compound  symmetry  system  functional  remark  result
amorphous In-Ga oxide (In:Ga = 3:1)  -  In atom (bonded to 5 O; 3.76 Å from the defect) at interstitial H (charge -1; as H on metal; nearest metals In at 1.8 Å, In at 2.1 Å, In at 2.3 Å, In at 2.8 Å and In at 3.5 Å)  LAK on r2SCAN geometries  such values missed their lab check, which had only other elements; a learned potential made the glass; usually not the lowest form at this charge  quadrupole coupling C_Q of ¹¹⁵In 205 MHz
Al-doped rutile TiO2 with 1 Al replacing Ti and 1 interstitial H per 8 formula units  -  most stable configuration found, (101)-oriented film pseudomorphic on SnO2, P1 symmetry  r2SCAN+rVV10  not checked against measurements; for one orientation of the dopants; the film keeps a shear from its dopants' order  strain imposed on the film's plane through the basal lattice constant (positive if tensile) 3.68 %; strain imposed on the film's plane through lattice constant c (positive if tensile) 8.79 %
substitutional Pd at the Ni site 2.1 Å below the Al/Ni-terminated NiAl(110) surface  -  -  r2SCAN+rVV10 on rescaled rev-vdW-DF2 geometries  the same calculation in rev-vdW-DF2 missed its lab check on pure metals  substitution energy (Pd taken from solid Pd, Ni returned to ferromagnetic solid Ni) -0.25 eV; segregation energy (from the like site 4.2 Å deep, negative if this site is favored) -0.09 eV
non-crystalline In-Zn oxide of metal composition In:Zn = 5:1  -  In atom (neighbours O at 2.05, 2.18, 2.18, 2.18 and 2.41 Å; nearest metal Zn at 3.18 Å; 6.72 Å from the defect) at an O vacancy holding one H (charge 0; as H on metal; the missing O was bonded to 3 In; nearest metals In at 2.1 Å, In at 2.1 Å, In at 2.2 Å, In at 3.1 Å and Zn at 3.5 Å)  LAK on r2SCAN geometries  not checked against measurements; a learned potential made the glass; the structure isn't a minimum in HSE06; it may ionize in a larger cell; the isotropic part lacks core polarization; this form is never the stable one in HSE06  isotropic ¹¹⁵In hyperfine coupling 126 MHz; principal ¹¹⁵In hyperfine value (smallest in size) 123 MHz; principal ¹¹⁵In hyperfine value (middle in size) 123 MHz; principal ¹¹⁵In hyperfine value (largest in size) 131 MHz
P21/c HfO2 with 6.25% of the cations replaced by Mg and 12.5% by Nb  -  zero pressure, one Hf26Nb4Mg2O64 SQS  r2SCAN  not checked against measurements  mean optical permittivity 4.69
wurtzite GaN  P63mc, hexagonal  substitutional Ca on the Ga site complexed with substitutional In on the Ga site, net charge +1, S = 1 spin state, roughly Cs-symmetric  PBEsol on HSE06 geometries  -  net spin on all the Ca atoms 0.06 electrons; net spin on all the Ga atoms 0.00 electrons; net spin on all the In atoms 0.00 electrons; net spin on all the N atoms 1.94 electrons
loss of SiH3 from adsorbed SiH3N(CH3)2, giving N(CH3)2* and SiH3*, on Si-terminated Mo3Si(110) already carrying 3.0 CO per nm²  -  surface cell area 1.35 nm²  rev-vdW-DF2  this method missed its lab check on clean surfaces' barriers  activation barrier from the adsorbed reactant 1.54 eV; energy of the transition state relative to the gas-phase reactant -0.76 eV; energy of the transition state less that on the clean surface, both relative to the gas -0.03 eV
ordered Hf0.5Zr0.5O2  Pc, monoclinic  substitutional Al on the Hf site complexed with substitutional C on the O site, polar orthorhombic phase, Hf and Zr in alternate (001) planes, charge 0, spin 1/2, on the O site with 2 Hf and 1 Zr at a mean 2.11 Å, about C1 symmetry, nucleus: O with 2 Zr at 2.03 to 2.15 Å and 1 Hf at 2.07 Å, 2.74 Å from the atom with the most spin  HSE06  -  principal ¹⁷O hyperfine value (smallest in size) -6.21 MHz; principal ¹⁷O hyperfine value (middle in size) -6.38 MHz; principal ¹⁷O hyperfine value (largest in size) -19.6 MHz; core-polarization part of the isotropic ¹⁷O hyperfine coupling 3.45 MHz
amorphous In-Ga-Zn oxide (In:Ga:Zn = 1:1:4)  -  O atom (bonded to 1 Ga and 3 Zn; 3.90 Å from the defect) at an O vacancy with one H 3.0 Å away (charge -1; as H on metal; the missing O was bonded to 1 In and 2 Zn; the metals nearest to the vacant site are In at 1.5 Å, Zn at 1.7 Å, Zn at 2.6 Å, Ga at 3.1 Å and Zn at 3.1 Å)  LAK on r2SCAN geometries  such values missed their lab check; a learned potential made the glass; metals trap two of the electrons, and in HSE06 such forms are almost never as stable as charge +1  quadrupole coupling C_Q of ¹⁷O -2.33 MHz
polar Pca2_1 Hf0.5Zr0.5O2(001) slab between the (110) faces of two tungsten electrodes shorted together  -  8 cation planes thick, ordered alloy, bcc W strained to fit the film, single domain, polarization counted from cubic fluorite, with Ge in place of all the outermost cations at its top interface, polarized toward the top interface  LDA on r2SCAN+rVV10 geometries  not checked against measurements; an interface reacted  out-of-plane electric field in the film (negative if it opposes the polarization) -0.1 MV/cm
La-doped wurtzite Zn0.67Mg0.33O with La on 4.17% of cation sites and charge-compensating vacancies on 2.08% of cation sites  -  stress-free, one Zn29Mg16La2O48 SQS, homogeneous ferroelectric reversal along the path through the layered-hexagonal nonpolar reference  PBEsol  the same calculation in r2SCAN+rVV10 missed its lab check; real films switch at far lower fields  intrinsic coercive field from the path's steepest slope (forward) 10.0 MV/cm; intrinsic coercive field from the path's steepest slope (backward) 9.7 MV/cm
A-type La2O3  -  substitutional Hf on the La site complexed with the H interstitial, charge 0, at a 4-fold site of O, Cs symmetry, local vibrational mode: the 3rd highest of 5  r2SCAN  -  isotope shift of the harmonic wavenumber (D in place of the defect's H) -198.1 cm-1; harmonic H/D wavenumber ratio (D in place of the defect's H) 1.319